Formula  Symmetry  Method  Bulk elastic modulus [GPa]  expt.
molybdenite (molybdenum disulphide)  P6<sub>3</sub>/mmc, No. 194  r²SCAN+D4  53  bulk modulus = 53.4 GPa
Hg<sub>2</sub>Ni<sub>3</sub>O<sub>8</sub>Te  P4<sub>3</sub>32, No. 212  r²SCAN+U  146  -
BeSSeZn  R3m, No. 160  r²SCAN+rVV10  81  -
Ba2OSe  Pmmn  r²SCAN+rVV10  47  -
anti-bixbyite beryllium nitride  -  r2SCAN  227  -
BiMg<sub>3</sub>N  P6<sub>3</sub>/mmc, No. 194  r2SCAN  75  -
In<sub>4</sub>Se<sub>5</sub>  C2, No. 5  r²SCAN+rVV10  31  -
Hf<sub>2</sub>O  P-3m1, No. 164  PBEsol  189  -
AlCo<sub>2</sub>Si<sub>2</sub>  P3m1, No. 156  r2SCAN  199  -
Cs2SnBr2Cl4  I4/mmm  r2SCAN  11  -
ZnIn22SnO32  P-42m  PBEsol  136  -
Ba<sub>4</sub>P<sub>2</sub>Pd  I-42d, No. 122  r²SCAN+rVV10  34  -